Computed values

Task: estimate the DFT-LDA result for the (10$\bar{1}$0) face of Ni$_{2}$P (P$\bar{6}$2m, hexagonal) (d$_{slab}$ = 20.1 Å).
Answer: electron work function 5.13 eV

Q: What does GGA-PBEsol give for the (11$\bar{2}$0) face of GaCr$_{2}$C MAX phase (P6$_{3}$/mmc, hexagonal) (d$_{slab}$ = 5.7 Å) (remark: doubtful)?
A: The average nearest-neighbor distance is 2.054 Å, the film thickness measured between the outermost atomic centers is 4.485 Å and the shortest interatomic distance d$_{min}$ is 1.850 Å.

Q: What does GGA-PBEsol give for the (111) surface of L12 AlFe3 (Pm-3m) (8.3 Å film)?
A: The E$_{surf}$ is 2.36 J m⁻².

Task: estimate the GGA-PBE result for the (101) face of khatyrkite (CuAl$_{2}$) (d$_{slab}$ = 3.7 Å).
Answer: mean density of states in a window of roughly ±0.2 eV centred on E$_{F}$ 0.524 states/eV per atom

Q: What does DFT-LDA give for ScGaInSb$_{3}$ (I4mm, tetragonal)?
A: The mean density of states in a window of roughly ±0.4 eV centred on E$_{F}$ is 0.472 states/eV per atom.

Task: estimate the r²SCAN result for fcc Pd (remark: doubtful: the average over energy may be far from the value at the Fermi level itself, and can even change the other way).
Answer: mean density of states in a window of roughly ±0.4 eV centred on E$_{F}$ 1.568 states/eV per atom

Q: What does DFT-LDA give for hafnium substituting for yttrium in ZnCuYP$_{2}$ (P3m1, trigonal) (substituted fraction x = 1/6)?
A: The calculated HOMO-LUMO energy gap ΔE$_{HL}$ is 0.000 eV.

Q: What does GGA-PBEsol give for Hf2TaC3 (P-3m1) (remark: without LO-TO splitting)?
A: The top zone-centre optical mode is 663 cm^-1.

Measurements on CdO (Fm-3m) find a mean surface energy of 0.5 J/m² (rough surface enthalpy from heat of dissolution of powder, heat of solution calorimetry).
Q: What does GGA-PBEsol give for the (110) face of CdO (Fm$\bar{3}$m, cubic) (d$_{slab}$ = 6.6 Å)?
A: The E$_{surf}$ is 1.33 J m⁻².

Experiment gives ZrO2 (phase not stated) a band gap of 5.8 eV (indirect).
Task: estimate the HSE06@PBE result for ZrO2 (P-3m1).
Answer: calculated maximum gap around the Fermi energy 5.870 eV and calculated HOMO-LUMO energy gap ΔE$_{HL}$ 5.870 eV

Q: What does HSE06@PBE give for a free-standing 2D crystal of MoSTe (R3m, rhombohedral) (N = 2 layers)?
A: The calculated min. direct gap is 1.087 eV.

Q: What does GGA-PBE give for Li2ZnGe2O6 (P2)?
A: The ΔE$_{f}$ is -1.75 eV/atom.

Q: What does GGA-PBEsol give for TiGe$_{2}$O$_{6}$ (C2, monoclinic)?
A: The density ρ is 3.501 g/cm^3, the unit-cell parameter a is 9.525 Å, the unit-cell parameter b is 4.985 Å, the length of lattice vector c is 5.778 Å, the interaxial angle β in the conventional cell is 91.49 degrees and the Ti–neighbour distance averaged over the 4 closest atoms is 1.809 Å.

Q: What does GGA-PBEsol give for nitrogen substituting for carbon in zinc-blende SnC (substituted fraction x = 1/16)?
A: The unit-cell parameter a is 5.033 Å, the ⟨d⟩ from the doped site to its 4 NNs is 2.201 Å and the relative change in mean atomic volume is 0.015 %.

Task: estimate the PBE+D2 result for a neutral aluminum antisite on the scandium site in AlScO$_{3}$ (R3c, rhombohedral) (40-site supercell, all Δμ = 0 relative to the elemental phases) (remark: doubtful: it includes the strain energy of another functional's geometry).
Answer: formation enthalpy 1.54 eV

Task: estimate the GGA-PBE result for a neutral missing magnesium atom in inverse spinel Ga$_{2}$MgO$_{4}$ (Imma, orthorhombic) (28-site supercell, all Δμ = 0 relative to the elemental phases) (remark: doubtful: it includes the strain energy of another functional's geometry).
Answer: formation enthalpy 8.32 eV

Task: estimate the AM05 result for GaInSb$_{2}$ (Cm, monoclinic).
Answer: ΔE$_{f}$ -0.11 eV/atom

Q: What does r²SCAN give for TlRbCl$_{3}$ (Fm$\bar{3}$m, cubic)?
A: The density ρ is 3.850 g/cm^3, the average nearest-neighbor distance is 2.901 Å, the unit-cell parameter a is 11.10 Å and the Rb–neighbour distance averaged over the 12 closest atoms is 3.928 Å.

Task: estimate the optB88-vdW result for a neutral missing phosphorus atom (site 2 of 2) in Al$_{6}$P$_{2}$AsSb$_{3}$ (Pmm2, orthorhombic) (cell size N$_{atoms}$ = 48) (remark: doubtful).
Answer: net spin magnetic moment per cell 0.333 Bohr magnetons and largest single-site spin moment (m$_{max}$) 0.090 Bohr magnetons

Q: What does PET-MAD-S 1.6+D3(BJ) (machine-learned potential) give for ZrS$_{2}$ (P2$_{1}$/c, monoclinic)?
A: The V/N is 20.5 Å³/atom.

Q: What does WC give for the (11$\bar{2}$0) face of BiAgAsI (P3m1, trigonal) (d$_{slab}$ = 6.4 Å)?
A: The electron work function is 4.78 eV.

Q: What does DFT-LDA give for a neutral missing aluminum atom in Al$_{2}$MgO$_{4}$ spinel (cell size N$_{atoms}$ = 28)?
A: The mean outward relaxation of the nearest neighbours around the defect is 0.196 Å and the maximum atomic displacement in the host lattice is 0.221 Å.

In the lab, SiC (hexagonal, P63mc) shows a mean surface energy of 3 J/m².
Q: What does non-SCC DFTB (tight binding) give for the (10$\bar{1}$0) face of SiC (P6$_{3}$/mmc, hexagonal) (d$_{slab}$ = 12.5 Å)?
A: The E$_{surf}$ is 1.43 J m⁻².

Task: estimate the GGA-PBEsol result for Al substituting for Si (site 9 of 9) in CSi3 (Pm) (1 in 18).
Answer: substitution energy -0.56 eV